Relaxed structures from a DFT study of Fe on Ga's site at the Ga core of the 30° Shockley partial in GaSb (F-43m)

They can include metastable forms and reference structures, such as a clean host or a free molecule. Learned potentials proposed many of the starting structures, and made any amorphous part.

The defect in the dipole's cell (FeGa287Sb288, charge +1, net moment 4 μB), relaxed in r2SCAN:
576
Lattice="23.1983 -21.2788 1.0439 21.9976 21.2788 -0.9209 0 0 17.3492" pbc="T T T"
Sb 13.516 10.179 -0.39
Ga 16.041 11.058 -0.253
Ga 31.076 11.062 -0.304
Sb 18.604 6.637 -0.196
Sb 26.13 6.625 -0.155
Ga 21.113 7.515 -0.159
Ga 28.62 7.512 -0.215
Sb 21.083 10.169 -0.177
Sb 28.59 10.161 -0.221
Ga 23.588 11.049 -0.169
Sb 16.06 13.72 -0.238
Ga 26.088 14.589 -0.164
Sb 23.71 3.084 -0.068
Ga 18.672 3.985 -0.122
Ga 26.199 3.973 -0.096
Sb 23.589 13.705 -0.136
Ga 18.58 14.6 -0.148
Sb 26.117 17.244 -0.088
Sb 18.641 17.26 -0.056
Ga 21.165 18.148 -0.032
Sb 21.353 -0.449 0.083
Ga 16.461 0.45 0.062
Ga 23.845 0.433 0.071
Sb 14.018 -0.483 0.151
Ga 14.037 -3.144 0.304
Ga 29.077 -3.109 0.269
Sb 34.244 -3.888 0.379
Ga 11.608 -6.824 0.5
Ga 34.189 -6.562 0.516
Sb 11.627 -4.212 0.508
Sb 9.079 -7.585 0.645
Ga 6.604 -3.131 0.771
Fe 36.731 -3.109 0.886
Sb 6.646 -0.454 0.931
Ga 4.208 0.478 1.042
Sb 44.573 -0.461 1.185
Ga 42.092 0.441 1.247
Sb 37.123 -0.516 1.277
Sb 4.566 3.119 1.3
Ga 7.122 3.986 1.372
Sb 7.181 6.647 1.476
Ga 37.382 4.108 1.569
Sb 37.372 6.735 1.637
Ga 9.718 7.497 1.69
Ga 12.256 11.105 1.747
Ga 34.909 0.726 1.757
Sb 12.361 3.044 1.83
Sb 34.872 3.318 1.791
Ga 32.366 7.556 1.815
Sb 32.347 10.197 1.838
Ga 14.867 3.976 1.95
Sb 14.811 6.634 1.862
Sb 29.887 6.646 1.948
Sb 17.309 10.176 1.929
Sb 10.365 -0.674 2.002
Ga 29.932 3.996 1.993
Sb 22.373 6.626 2.019
Ga 17.328 7.518 1.956
Ga 24.871 7.508 2.011
Sb 24.84 10.16 1.995
Ga 27.336 11.04 1.955
Ga 19.823 11.055 1.988
Sb 19.836 13.713 2.02
Sb 27.329 13.69 1.984
Ga 22.345 14.595 2.043
Sb 19.944 3.091 2.071
Sb 27.462 3.084 2.078
Ga 22.443 3.974 2.084
Sb 22.398 17.252 2.128
Ga 24.904 18.149 2.108
Sb 25.157 -0.454 2.232
Sb 32.63 -0.451 2.226
Ga 20.101 0.443 2.247
Ga 27.656 0.433 2.198
Ga 22.771 -17.265 2.342
Sb 17.613 -0.449 2.291
Ga 12.734 0.437 2.263
Sb 20.265 -18.168 2.37
Sb 22.836 -14.608 2.424
Ga 25.349 -13.724 2.437
Ga 22.838 -6.637 2.44
Sb 22.777 -3.983 2.374
Ga 17.756 -3.102 2.396
Ga 25.281 -3.107 2.381
Ga 17.873 -13.686 2.482
Sb 25.373 -11.065 2.471
Sb 17.862 -11.041 2.514
Ga 20.362 -10.165 2.469
Ga 27.889 -10.188 2.518
Sb 20.335 -7.515 2.454
Sb 27.885 -7.525 2.494
Ga 15.316 -6.658 2.534
Sb 15.274 -4.006 2.481
Sb 30.374 -3.98 2.48
Ga 32.915 -3.118 2.509
Ga 30.406 -6.648 2.57
Ga 10.335 -3.262 2.613
Sb 32.943 -11.102 2.683
Ga 12.85 -10.214 2.658
Sb 12.835 -7.574 2.692
Sb 35.477 -7.492 2.721
Ga 7.823 -6.713 2.827
Sb 7.84 -4.071 2.884
Ga 38.01 -6.627 2.965
Sb 38.054 -3.962 3
Ga 8.107 0.451 2.99
Ga 40.584 -3.146 3.179
Sb 3.044 -0.461 3.215
Ga 0.572 0.454 3.277
Sb 40.801 -0.466 3.391
Ga 38.352 0.534 3.428
Sb 8.433 3.066 3.526
Sb 38.543 3.172 3.724
Ga 36.128 7.566 3.839
Ga 11 3.882 3.922
Sb 10.996 6.572 3.892
Sb 13.516 10.18 3.944
Ga 33.583 4.112 3.99
Sb 33.617 6.738 3.987
Ga 13.515 7.501 4.003
Ga 31.091 11.059 4.023
Sb 18.599 6.629 4.141
Ga 28.627 7.523 4.122
Sb 28.597 10.171 4.113
Ga 16.038 11.063 4.084
Sb 16.056 13.731 4.102
Sb 16.152 3.089 4.162
Sb 31.164 3.122 4.183
Ga 18.666 3.974 4.218
Ga 26.201 3.975 4.238
Sb 26.138 6.627 4.177
Ga 21.108 7.51 4.178
Sb 21.085 10.166 4.157
Ga 23.591 11.05 4.167
Sb 23.601 13.707 4.198
Ga 18.58 14.598 4.191
Ga 26.104 14.595 4.17
Sb 26.155 17.253 4.245
Sb 23.714 3.086 4.263
Sb 18.649 17.259 4.289
Ga 21.163 18.15 4.314
Sb 21.399 -0.452 4.401
Sb 28.878 -0.465 4.415
Ga 16.296 0.445 4.429
Ga 23.884 0.436 4.382
Ga 31.344 0.482 4.366
Sb 24 -18.163 4.503
Ga 26.522 -17.263 4.521
Ga 21.512 -3.103 4.531
Sb 13.794 -0.477 4.543
Ga 19.055 -17.247 4.559
Sb 19.092 -14.594 4.638
Sb 26.596 -14.607 4.61
Ga 21.595 -13.713 4.602
Sb 21.606 -11.057 4.636
Ga 24.113 -10.178 4.635
Sb 24.096 -7.522 4.618
Ga 26.608 -6.651 4.647
Ga 19.078 -6.643 4.625
Sb 19.02 -3.991 4.562
Sb 26.555 -3.992 4.573
Ga 14.01 -3.125 4.644
Ga 29.072 -3.12 4.616
Ga 29.12 -13.73 4.678
Sb 29.156 -11.067 4.702
Ga 16.609 -10.178 4.697
Sb 16.584 -7.531 4.688
Sb 14.119 -11.082 4.792
Ga 31.682 -10.191 4.824
Sb 31.696 -7.515 4.77
Ga 11.546 -6.648 4.846
Sb 34.247 -3.911 4.776
Ga 34.221 -6.599 4.867
Sb 11.522 -3.979 4.859
Sb 9.072 -7.573 4.977
Ga 6.666 -3.145 5.101
Ga 36.822 -3.147 5.203
Sb 6.912 -0.479 5.207
Ga 4.411 0.45 5.332
Sb 44.484 -0.457 5.534
Sb 37.103 -0.469 5.582
Ga 42.001 0.456 5.601
Sb 4.595 3.107 5.627
Ga 7.138 3.978 5.69
Sb 7.192 6.641 5.801
Ga 37.373 4.1 5.938
Sb 37.366 6.729 5.999
Ga 9.724 7.494 6.021
Ga 34.853 0.707 6.101
Ga 12.258 11.087 6.09
Sb 12.323 3.024 6.187
Sb 34.864 3.301 6.156
Sb 14.799 6.617 6.203
Ga 32.355 7.568 6.181
Sb 32.343 10.205 6.179
Ga 14.849 3.951 6.294
Sb 29.877 6.652 6.289
Ga 17.32 7.505 6.292
Ga 24.875 7.505 6.345
Sb 17.307 10.166 6.26
Sb 24.84 10.156 6.331
Ga 19.824 11.046 6.322
Ga 27.336 11.035 6.293
Sb 27.325 13.684 6.327
Sb 19.95 3.089 6.403
Sb 27.445 3.085 6.419
Ga 22.448 3.972 6.419
Ga 29.912 4.005 6.355
Sb 22.376 6.624 6.352
Sb 19.842 13.705 6.351
Ga 22.352 14.593 6.373
Ga 24.918 18.156 6.432
Ga 20.127 0.441 6.542
Sb 22.414 17.251 6.456
Sb 17.647 -0.455 6.56
Sb 25.111 -0.46 6.579
Sb 32.589 -0.465 6.588
Ga 27.592 0.433 6.558
Sb 20.25 -18.162 6.717
Ga 22.762 -17.263 6.683
Sb 22.77 -3.989 6.715
Ga 17.757 -3.106 6.718
Ga 25.272 -3.112 6.72
Sb 22.828 -14.607 6.764
Ga 17.869 -13.692 6.826
Ga 25.34 -13.719 6.777
Sb 25.369 -11.063 6.809
Ga 20.358 -10.17 6.811
Sb 20.329 -7.519 6.798
Sb 27.882 -7.528 6.833
Ga 22.832 -6.642 6.781
Sb 15.276 -4.011 6.799
Sb 30.365 -3.988 6.827
Ga 12.571 0.42 6.763
Sb 17.858 -11.047 6.859
Ga 27.887 -10.189 6.859
Ga 15.321 -6.663 6.858
Ga 30.403 -6.654 6.915
Ga 32.901 -3.125 6.896
Sb 32.944 -11.106 7.021
Ga 12.849 -10.219 6.96
Sb 12.838 -7.581 6.956
Sb 35.473 -7.513 7.083
Ga 10.306 -3.259 7.138
Ga 7.818 -6.725 7.17
Ga 38.002 -6.653 7.314
Sb 7.818 -4.086 7.258
Sb 38.041 -3.982 7.427
Ga 40.587 -3.125 7.505
Sb 3.092 -0.452 7.47
Ga 0.612 0.456 7.545
Ga 7.938 0.478 7.493
Sb 10.291 -0.667 7.75
Sb 40.732 -0.453 7.759
Ga 38.242 0.492 7.892
Sb 8.395 3.088 7.882
Sb 38.517 3.145 8.089
Sb 10.986 6.577 8.234
Ga 36.108 7.586 8.193
Ga 10.979 3.892 8.271
Sb 33.613 6.713 8.332
Ga 13.511 7.496 8.343
Sb 13.518 10.173 8.286
Ga 33.594 4.075 8.383
Ga 16.043 11.049 8.417
Ga 31.075 11.062 8.36
Sb 16.068 13.715 8.437
Sb 16.172 3.085 8.497
Sb 31.154 3.125 8.523
Sb 18.607 6.632 8.474
Sb 26.128 6.624 8.517
Ga 21.115 7.511 8.514
Ga 28.617 7.514 8.469
Sb 21.086 10.165 8.495
Sb 28.59 10.161 8.453
Ga 23.591 11.046 8.504
Sb 23.592 13.702 8.536
Ga 18.591 14.592 8.52
Ga 26.091 14.588 8.508
Sb 23.705 3.083 8.604
Ga 18.675 3.98 8.55
Ga 26.194 3.972 8.586
Sb 26.121 17.243 8.586
Sb 18.655 17.252 8.61
Ga 21.177 18.151 8.638
Sb 21.349 -0.451 8.749
Sb 28.846 -0.466 8.74
Ga 16.465 0.449 8.736
Ga 23.839 0.431 8.732
Ga 31.299 0.484 8.709
Sb 24.009 -18.163 8.83
Ga 26.532 -17.266 8.845
Sb 14.021 -0.483 8.825
Ga 19.029 -17.26 8.908
Sb 26.6 -14.611 8.938
Ga 21.586 -13.721 8.943
Sb 19.004 -3.986 8.9
Sb 26.546 -3.997 8.91
Ga 21.497 -3.102 8.868
Sb 19.082 -14.605 8.983
Ga 29.127 -13.742 9.009
Sb 21.603 -11.065 8.974
Sb 29.157 -11.076 9.038
Ga 16.597 -10.176 9.038
Ga 24.11 -10.184 8.975
Sb 16.568 -7.527 9.029
Sb 24.093 -7.528 8.956
Ga 26.603 -6.654 8.986
Ga 19.064 -6.639 8.964
Ga 14.038 -3.144 8.978
Ga 29.057 -3.117 8.959
Sb 14.095 -11.048 9.134
Sb 31.69 -7.519 9.115
Sb 34.232 -3.91 9.147
Ga 31.681 -10.196 9.164
Ga 11.609 -6.825 9.174
Ga 34.213 -6.597 9.22
Sb 11.628 -4.213 9.181
Sb 9.079 -7.585 9.312
Ga 6.608 -3.132 9.444
Ga 36.78 -3.049 9.595
Sb 6.647 -0.455 9.599
Ga 4.21 0.478 9.708
Sb 44.572 -0.458 9.834
Ga 42.092 0.448 9.897
Sb 36.917 -0.395 10.047
Sb 4.567 3.118 9.973
Ga 7.123 3.984 10.046
Sb 7.18 6.644 10.151
Ga 37.316 4.068 10.298
Sb 37.357 6.704 10.333
Ga 9.717 7.492 10.366
Ga 12.258 11.083 10.43
Sb 12.362 3.042 10.505
Sb 34.834 3.225 10.525
Sb 14.813 6.63 10.537
Ga 32.344 7.59 10.503
Sb 32.337 10.222 10.512
Ga 14.869 3.972 10.624
Sb 29.878 6.645 10.629
Ga 17.332 7.509 10.626
Sb 17.314 10.165 10.597
Ga 27.337 11.041 10.631
Sb 10.365 -0.674 10.676
Sb 19.945 3.09 10.746
Ga 29.928 3.993 10.717
Sb 22.374 6.625 10.694
Ga 24.873 7.506 10.688
Sb 24.84 10.159 10.67
Ga 19.827 11.05 10.659
Sb 19.841 13.708 10.692
Sb 27.329 13.691 10.659
Ga 22.35 14.593 10.714
Sb 27.452 3.087 10.76
Ga 22.444 3.972 10.762
Sb 22.399 17.251 10.8
Ga 24.906 18.149 10.781
Sb 25.111 -0.46 10.91
Sb 32.512 -0.45 10.876
Ga 12.736 0.436 10.937
Ga 20.108 0.443 10.922
Ga 27.589 0.435 10.893
Sb 20.262 -18.168 11.048
Ga 22.768 -17.267 11.014
Sb 22.763 -3.991 11.046
Sb 17.618 -0.448 10.965
Sb 22.834 -14.612 11.099
Ga 25.346 -13.729 11.112
Sb 25.368 -11.071 11.145
Ga 20.353 -10.174 11.145
Sb 20.327 -7.523 11.129
Ga 22.828 -6.644 11.115
Ga 17.758 -3.101 11.07
Ga 25.262 -3.113 11.055
Ga 17.853 -13.7 11.166
Sb 17.854 -11.053 11.192
Ga 27.883 -10.195 11.194
Sb 27.873 -7.536 11.17
Ga 15.316 -6.656 11.209
Sb 15.275 -4.004 11.156
Sb 30.345 -3.994 11.166
Ga 32.855 -3.079 11.236
Ga 12.847 -10.208 11.338
Ga 30.389 -6.656 11.256
Ga 10.336 -3.262 11.287
Ga 34.808 0.704 11.344
Sb 32.942 -11.108 11.362
Sb 12.835 -7.569 11.368
Sb 35.478 -7.517 11.422
Ga 7.823 -6.713 11.498
Ga 38.013 -6.668 11.641
Sb 7.84 -4.071 11.558
Sb 38.064 -4.005 11.73
Ga 8.103 0.449 11.664
Ga 40.611 -3.138 11.834
Sb 3.047 -0.462 11.878
Ga 0.575 0.453 11.935
Sb 40.881 -0.478 12.054
Ga 38.417 0.395 12.143
Sb 8.431 3.063 12.201
Sb 38.544 3.086 12.395
Ga 36.111 7.574 12.518
Ga 10.998 3.878 12.597
Sb 10.995 6.567 12.568
Sb 13.518 10.169 12.626
Ga 33.621 4.176 12.68
Sb 33.592 6.783 12.664
Ga 13.515 7.492 12.679
Ga 31.084 11.072 12.702
Sb 16.154 3.089 12.838
Sb 18.599 6.629 12.817
Ga 28.625 7.526 12.802
Sb 21.084 10.167 12.834
Sb 28.594 10.175 12.791
Ga 16.043 11.042 12.751
Ga 23.591 11.051 12.842
Sb 16.066 13.7 12.771
Ga 26.103 14.596 12.846
Sb 23.712 3.086 12.944
Sb 31.208 3.092 12.853
Ga 18.667 3.974 12.894
Ga 26.199 3.974 12.923
Sb 26.136 6.628 12.856
Ga 21.109 7.51 12.854
Sb 23.6 13.708 12.874
Ga 18.582 14.587 12.862
Sb 26.152 17.254 12.921
Ga 31.276 0.413 13.048
Sb 18.636 17.244 12.963
Ga 21.154 18.143 12.983
Sb 21.396 -0.45 13.086
Sb 28.809 -0.462 13.094
Ga 16.3 0.446 13.104
Ga 23.879 0.437 13.076
Sb 24 -18.164 13.174
Ga 19.026 -17.267 13.236
Ga 26.522 -17.264 13.193
Sb 19.02 -3.99 13.238
Sb 26.53 -4.002 13.243
Ga 21.511 -3.102 13.209
Sb 13.796 -0.475 13.218
Sb 19.087 -14.611 13.312
Sb 26.596 -14.609 13.284
Ga 21.588 -13.722 13.276
Sb 21.6 -11.066 13.31
Ga 24.106 -10.186 13.31
Sb 24.085 -7.53 13.293
Ga 26.595 -6.658 13.322
Ga 19.079 -6.641 13.3
Ga 14.011 -3.122 13.319
Ga 29.03 -3.112 13.288
Ga 29.12 -13.731 13.352
Sb 29.156 -11.067 13.376
Ga 16.608 -10.174 13.372
Sb 16.585 -7.527 13.363
Sb 31.698 -7.512 13.446
Sb 14.121 -11.075 13.468
Ga 31.682 -10.189 13.502
Ga 11.545 -6.643 13.521
Sb 11.523 -3.975 13.534
Sb 34.246 -3.888 13.458
Ga 34.22 -6.577 13.55
Sb 9.069 -7.563 13.654
Ga 6.665 -3.147 13.777
Ga 36.838 -3.127 13.924
Sb 6.906 -0.48 13.882
Ga 34.908 0.683 13.872
Ga 4.402 0.449 14.007
Sb 44.525 -0.467 14.205
Sb 37.2 -0.486 14.326
Ga 42.059 0.445 14.272
Sb 4.591 3.106 14.301
Ga 7.135 3.976 14.364
Sb 7.19 6.639 14.476
Ga 37.352 4.077 14.573
Sb 37.37 6.711 14.656
Ga 9.722 7.492 14.696
Sb 34.889 3.195 14.752
Ga 12.254 11.093 14.763
Sb 12.322 3.023 14.862
Sb 14.799 6.616 14.881
Ga 32.344 7.597 14.852
Sb 17.306 10.166 14.939
Sb 32.338 10.227 14.861
Ga 14.848 3.951 14.97
Ga 29.937 3.991 14.993
Sb 22.375 6.627 15.03
Sb 29.88 6.645 14.963
Ga 17.32 7.506 14.968
Ga 24.874 7.507 15.022
Sb 24.838 10.159 15.008
Ga 19.822 11.049 14.999
Ga 27.334 11.038 14.97
Sb 19.838 13.707 15.032
Sb 27.323 13.686 15.004
Ga 22.348 14.594 15.05
Sb 32.761 -0.404 15.127
Sb 19.949 3.092 15.083
Sb 27.46 3.087 15.097
Ga 22.447 3.974 15.098
Sb 22.404 17.252 15.132
Ga 24.911 18.155 15.108
Sb 17.647 -0.453 15.239
Ga 20.127 0.444 15.225
Sb 25.117 -0.457 15.276
Ga 27.6 0.435 15.259
Sb 20.257 -18.167 15.383
Ga 22.763 -17.264 15.355
Sb 22.832 -14.609 15.437
Sb 22.77 -3.987 15.393
Ga 17.759 -3.104 15.395
Ga 25.271 -3.109 15.399
Ga 12.569 0.42 15.438
Ga 17.864 -13.694 15.493
Ga 25.342 -13.719 15.451
Sb 25.369 -11.063 15.482
Sb 17.86 -11.048 15.531
Ga 20.358 -10.17 15.485
Ga 27.886 -10.186 15.532
Sb 20.33 -7.518 15.473
Sb 27.881 -7.526 15.503
Ga 15.322 -6.658 15.533
Ga 22.832 -6.641 15.457
Sb 15.278 -4.007 15.475
Sb 30.353 -3.973 15.471
Ga 32.862 -3.059 15.545
Ga 12.849 -10.21 15.632
Sb 12.839 -7.573 15.63
Ga 30.398 -6.639 15.581
Sb 32.943 -11.109 15.695
Sb 35.478 -7.511 15.753
Ga 10.305 -3.258 15.814
Ga 7.816 -6.724 15.851
Sb 7.816 -4.085 15.935
Ga 38.017 -6.656 15.963
Sb 38.011 -4.02 16.134
Ga 40.553 -3.153 16.178
Sb 3.092 -0.453 16.154
Ga 0.612 0.453 16.236
Ga 7.933 0.477 16.169
Sb 10.288 -0.667 16.425
Sb 40.823 -0.481 16.427
Ga 38.38 0.494 16.513
Sb 8.392 3.088 16.557
Sb 38.544 3.15 16.719
Ga 36.118 7.593 16.838
Ga 10.977 3.893 16.946
Ga 33.626 4.066 16.928
Sb 10.985 6.578 16.909
Sb 33.629 6.708 16.974
Ga 13.509 7.502 17.017
Sb 16.171 3.086 17.173
Sb 31.189 3.122 17.174
Ga 31.453 0.48 17.284
Sb 28.954 -0.452 17.402
Sb 24.008 -18.164 17.506
Ga 26.53 -17.268 17.521
Ga 21.502 -3.1 17.547
Ga 19.045 -17.251 17.573
Sb 19.093 -14.597 17.648
Sb 26.599 -14.612 17.612
Ga 21.595 -13.714 17.615
Sb 21.61 -11.058 17.647
Ga 24.116 -10.177 17.649
Sb 24.102 -7.521 17.63
Ga 19.067 -6.636 17.639
Sb 19.007 -3.983 17.577
Sb 26.562 -3.985 17.584
Ga 29.125 -13.743 17.683
Sb 29.154 -11.078 17.71
Ga 16.601 -10.172 17.707
Sb 16.571 -7.523 17.702
Ga 26.613 -6.644 17.657
Sb 14.1 -11.043 17.801
Ga 31.676 -10.197 17.834
Sb 31.686 -7.523 17.774
